Simulation summary

Compound & System & Functional & Remark & Ground-state intrinsic atomic orbital charge q$_{IAO}$ of S [e] \\
\hline
1L MoS$_2$ covered by amorphous SiO$_2$ & S atom (bonded to 3 Mo at 2.36 to 2.37 Å; 0.7 Å from the defect's centre; 1.7 Å into the monolayer MoS2 from the interface) at an S vacancy (charge -1; spin moment 1 μB; 1.5 Å into the monolayer MoS2 from the interface) in a stack & HSE06 on HSE06+D3(BJ) geometries & one small model of the interface; includes a wider rearrangement of the stack; atoms move off their sites & -0.20 \\